[r²SCAN] Ta3Co4Zn (R-3m): shear modulus = 92 GPa, modulus of elasticity = 241 GPa
[PBEsol] Zr10Ir3Bi3O2 (P-62m): shear modulus = 44 GPa, modulus of elasticity = 120 GPa
[r2SCAN+rVV10] SrMgSbCl (P4/nmm): shear modulus = 22 GPa, modulus of elasticity = 56 GPa
[r²SCAN] Hf3PbB (Pm-3m): shear modulus = 72 GPa, modulus of elasticity = 181 GPa
[r²SCAN] r-TiAl2: shear modulus = 90 GPa, modulus of elasticity = 215 GPa
[r²SCAN] Ru3ZnAl5 (Fdd2): shear modulus = 80 GPa, modulus of elasticity = 208 GPa
[r²SCAN] chalcopyrite silver indium ditelluride: shear modulus = 14 GPa, modulus of elasticity = 38 GPa
[r2SCAN+rVV10] Na3SbO (Cm): shear modulus = 13 GPa, modulus of elasticity = 33 GPa
[r²SCAN] LuVO3 (Pnma): shear modulus = 95 GPa, modulus of elasticity = 246 GPa
[PBEsol] KTi2O3 (P-3m1): shear modulus = 76 GPa, modulus of elasticity = 196 GPa
[r²SCAN] lutetium sesquitelluride (R-3m): shear modulus = 13 GPa, modulus of elasticity = 32 GPa
[r²SCAN] orthorhombic perovskite sodium magnesium hydride: shear modulus = 31 GPa, modulus of elasticity = 74 GPa
[r2SCAN+rVV10] MgSi4C4O (P3m1): shear modulus = 178 GPa, modulus of elasticity = 417 GPa
[r²SCAN] Hf4In3C2 (P-6m2): shear modulus = 75 GPa, modulus of elasticity = 188 GPa
[r2SCAN+rVV10] wurtzite aluminum monophosphide (P63mc): shear modulus = 50 GPa, modulus of elasticity = 126 GPa
[r²SCAN] CsCl-type rhodium aluminide: shear modulus = 117 GPa, modulus of elasticity = 297 GPa